Calculated properties

We ran PBEsol on orthorhombic AlB2N3 [Cmc2_1] and found that its average distance from B to its 4 nearest neighbors is 1.587 angstrom.